Calculated properties

monoclinic gallium oxide, Li_Ga-Sn_Ga complex, charge-state-specific ground-state geometry
functional: HSEsol
remark: its two charges lie on unlike sites or axes; not checked against measurements
charge-state transition level (0/+) referenced to the VBM: 0.98 eV
pressure coefficient of ε(+1/0) − E_V: -3 meV/GPa
pressure coefficient of E_C − ε(+1/0): 48 meV/GPa

trigonal yttrium oxyfluoride, Ag_i defect
functional: G0W0 from r2SCAN + r2SCAN relaxation energies
remark: a lower state may be missing; less sure for a partly filled d or f shell; the carriers may be the host's own; a charge may not be stable; the host's gap may be too narrow; not converged with the cell's size; not checked against measurements
charge-state transition level (+/2+) referenced to the VBM: 0.82 eV

tetragonal strontium titanate, Ir_Ti defect, μ_tot(q = 0) = 1 μB, μ_tot(q = -1) = 0 μB
functional: DD-r2SCAN
remark: depends on the cell's size; may include a distortion of the host itself
charge-state transition level (-/0) referenced to the VBM: 2.10 eV
charge-state transition level (-/0) under the CBM: 1.65 eV

Zn4SeS3 [P-43m], interstitial N, an ordered alloy
functional: hybrid DFT (HSE06)
remark: a lower state may be missing; the host's gap may be too narrow; this method missed its lab check
charge-state transition level (0/+) referenced to the VBM: 0.95 eV
charge-state transition level (0/+) under the CBM: 2.09 eV
charge-state transition level (-/0) referenced to the VBM: 2.09 eV
charge-state transition level (-/0) under the CBM: 0.95 eV

cubic aluminum arsenide, Al_As defect, μ_tot(q = +2) = 2 μB, μ_tot(q = +1) = 3 μB
functional: DFT (r2SCAN)
remark: one charge is never the lowest (negative U); one charge would lose its carrier to a band; this method missed its lab check
charge-state transition level (+/2+) referenced to the VBM: -0.14 eV
charge-state transition level (+/2+) under the CBM: 1.95 eV

4H-silicon carbide [P6_3mc], Be_Si-Be_Si complex, charge-state-specific ground-state geometry
functional: DFT (r2SCAN)
remark: the pair may not be bound; not checked against measurements
charge-state transition level (2-/-) referenced to the VBM: 0.63 eV
pressure coefficient of ε(-1/-2) − E_V: 2 meV/GPa
pressure coefficient of E_C − ε(-1/-2): 0 meV/GPa

anatase (titanium dioxide), Mg_Ti defect, μ_tot(q = +1) = 1 μB, μ_tot(q = 0) = 0 μB
functional: DFT (r2SCAN)
remark: the same atoms are lower as another defect; the host itself traps this carrier about as well; this method missed its lab check
charge-state transition level (0/+) referenced to the VBM: 0.11 eV
charge-state transition level (0/+) under the CBM: 2.41 eV

cubic gallium arsenide, S_As-V_Ga complex, charge-state-specific ground-state geometry
functional: DD-r2SCAN
remark: the spin is unsure
charge-state transition level (-/0) referenced to the VBM: 0.28 eV
pressure coefficient of ε(0/-1) − E_V: -7 meV/GPa
pressure coefficient of E_C − ε(0/-1): 121 meV/GPa